Simulation summary

We ran TM on aluminum on the niobium site in C15 Cr2Nb [Fd-3m] (1 out of 8) and found that its electronic density of states near the Fermi level (within about 0.4 eV) is 0.864 states/eV per atom. We ran HSEsol on Ga substituting for Si (site 1 of 2) in Nb3WSi2C6 [P3m1] (1 in 6) and found that its electronic density of states near the Fermi level (within about 0.4 eV) is 0.299 states/eV per atom. When arsenic on the nitrogen site (next to 3 Hf and 3 Sc) in monoclinic scandium hafnium nitride (Sc3Hf2N4) [C2/m] (1 out of 12) is calculated with DFT (PBEsol), the electronic density of states near the Fermi level (within about 0.4 eV) is 0.332 states/eV per atom. When hafnium on the zirconium site (site 1 of 2) in monoclinic GaZn2NiIr2Zr3 [Cm] (1 out of 9) is calculated with TPSS, the electronic density of states near the Fermi level (within about 0.4 eV) is 0.640 states/eV per atom. We ran SG4 on Si substituting for As in Ni7GaAs2 [I4/mmm] (1 in 10) and found that its electronic density of states near the Fermi level (within about 0.4 eV) is 0.593 states/eV per atom. When BaNiCu2 [R3m] is calculated with r2SCAN meta-GGA, the electronic density of states near the Fermi level (within about 0.4 eV) is 0.565 states/eV per atom. When a neutral missing copper atom in tetragonal zirconium copper sulfide (Zr2CuS4) [I41/amd] (supercell size: 28 atoms) is calculated with r2SCAN meta-GGA, the electronic density of states near the Fermi level (within about 0.4 eV) is 0.351 states/eV per atom. We ran SG4 on hafnium on the titanium site (site 1 of 8) in monoclinic Ti-Ta compound Ti2Ta [P21/m] (1 out of 32) and found that its electronic density of states near the Fermi level (within about 0.4 eV) is 1.440 states/eV per atom.